DFT results

Compound, Symmetry, Theory, Remark, Enthalpy of mixing ΔH_mix from the I4/mmm end members Sr₂VO₄ and Ba₂VO₄ [meV atom⁻¹]
Ba1 O4 Sr1 V1, Cmcm, vdW-DF, doubtful: it includes the strain energy of another functional's geometry, 15.35